rhombohedral MoS2(0001)/ThOS(001) heterostructure by r2SCAN+rVV10 with HSE06 band edges => valence band discontinuity ΔE_v (positive if higher in the film) 1.14 eV, conduction band discontinuity ΔE_c (positive if higher in the film) 0.699 eV
Mg(10-10) grown on BaMg2As2(10-11) by r2SCAN+rVV10 (remark: this method failed a lab check: work of separation) => work of separation 0.692 J/m²
Zr2MoIn in Fm-3m by r2SCAN meta-GGA => incompressibility 134 GPa
In2Se3-tet/ZrNI van der Waals heterostructure by r2SCAN+rVV10 => interlayer binding energy 13.2 meV/Å², interlayer distance d 3.66 angstrom, interfacial dipole 0.0638 eV